Formula, System, Theory, Remark, Atoms-in-molecules (AIM) charge on neon [e], max. glass-atom displacement [Å], Strain energy E_strain of the host glass [eV]
SiO2 with an amorphous structure, "one Ne atom, saddle point at a single cell's diffusion bottleneck, in an Si6O6 ring, centered 2.3 Å from the closest atom of the guest-free glass, closest contact d(Ne–O) = 2.51 Å", r²SCAN+rVV10, a learned potential made the glass, -0.03, 0.24, 0.05